First-principles data

HfRhIn (Cmcm) by DFT-r2SCAN => mean net atomic charge of Hf from Bader analysis 1.62 e, mean net atomic charge of Rh from Bader analysis -1.57 e, mean net atomic charge of In from Bader analysis -0.05 e
GaTi4N2S (P-6m2) by DFT-r2SCAN => mean net atomic charge of Ga from Bader analysis -1.01 e, mean net atomic charge of Ti from Bader analysis 1.54 e, mean net atomic charge of N from Bader analysis -1.91 e, mean net atomic charge of S from Bader analysis -1.34 e
Sc3ZrP4 (Cmmm) by DFT-r2SCAN => mean net atomic charge of Sc from Bader analysis 1.69 e, mean net atomic charge of Zr from Bader analysis 1.85 e, mean net atomic charge of P from Bader analysis -1.73 e
GeSb4Te4 (P-3m1) by r2SCAN+rVV10 => mean net atomic charge of Ge from Bader analysis 0.43 e, mean net atomic charge of Sb from Bader analysis 0.30 e, mean net atomic charge of Te from Bader analysis -0.41 e
Ta3Nb3Rh2 (R32) by DFT-r2SCAN => mean net atomic charge of Ta from Bader analysis 0.57 e, mean net atomic charge of Nb from Bader analysis 0.64 e, mean net atomic charge of Rh from Bader analysis -1.82 e
Y3Sc2S7 (Cm) by DFT-r2SCAN => mean net atomic charge of Y from Bader analysis 2.00 e, mean net atomic charge of Sc from Bader analysis 1.82 e, mean net atomic charge of S from Bader analysis -1.38 e
K(HF)(H2PO4) (P2_1/c) by DFT-r2SCAN => mean net atomic charge of K from Bader analysis 0.91 e, mean net atomic charge of H from Bader analysis 0.69 e, mean net atomic charge of P from Bader analysis 3.88 e, mean net atomic charge of O from Bader analysis -1.51 e, mean net atomic charge of F from Bader analysis -0.80 e
TlLuP2S6 (P2_1) by DFT-r2SCAN => mean net atomic charge of Tl from Bader analysis 0.69 e, mean net atomic charge of Lu from Bader analysis 2.02 e, mean net atomic charge of P from Bader analysis 1.39 e, mean net atomic charge of S from Bader analysis -0.92 e